First-principles data

compound & system & theory & remark & infrared intensity (per cell, field normal to the surface) [km/mol] \\
\hline
OH-terminated α-cristobalite SiO$_2$(101) with 4.9 single Si-OH groups per nm² & band of the O-H stretch of weakly hydrogen-bonded OH bonded to Si (the lower in wavenumber of 2 such; one mode per cell) at the reacting site before the step Ge-O-H* + HfCl4 → Ge-O-HfCl3* + HCl (earlier: GeCl4 binds at O-H and loses Cl as HCl, then H2O replaces the grafted group's Cl with OH, releasing HCl (three times)), slab model with a cell area of 1.6 nm² & r2SCAN+rVV10 & not checked against measurements & 19 \\